Calculated properties

Calculations on Ga on Si's site next to interstitial Mn in diamond cubic Si (Fd-3m) (in its lowest form at each charge) with DFT-HSE06 yield a hydrostatic strain-induced shift in formation energy for charge state q = 0 at ΔV/V = -1.5% of 90 meV, a hydrostatic strain-induced shift in formation energy for charge state q = 0 at ΔV/V = +1.5% of -88 meV, a formation energy relative to the unstrained crystal at -2% biaxial strain in the (001) plane, most stable orientation, defect charge 0 of 117 meV, a formation energy relative to the unstrained crystal at +2% biaxial strain in the (001) plane, most stable orientation, defect charge 0 of -194 meV, an E_form(ε = -1%) − E_form(ε = 0), uniaxial σ ∥ [110], q = 0, lowest-energy orientation of 22 meV and an E_form(ε = +1%) − E_form(ε = 0), uniaxial σ ∥ [110], q = 0, lowest-energy orientation of -42 meV. Calculations on interstitial Ag (Ag_i) in 4H-silicon carbide (lowest-energy structure taken separately for each charge) with DFT-HSE06 (remark: not checked against measurements) yield a formation enthalpy change ΔHf of the defect (q = +1, EF = E_VBM) at -1.5% hydrostatic volumetric strain of 408 meV, a formation enthalpy change ΔHf of the defect (q = +1, EF = E_VBM) at +1.5% hydrostatic volumetric strain of -393 meV, a formation energy at -2% (001) biaxial strain relative to the unstrained crystal, charge state +1, Fermi level at the valence band maximum of 1116 meV, a formation energy at +2% (001) biaxial strain relative to the unstrained crystal, charge state +1, Fermi level at the valence band maximum of -898 meV, a formation energy change ΔE_form at the VBM for defect charge +1 (uniaxial stress ∥ [100], -1% strain) of 266 meV and a formation energy change ΔE_form at the VBM for defect charge +1 (uniaxial stress ∥ [100], +1% strain) of -166 meV.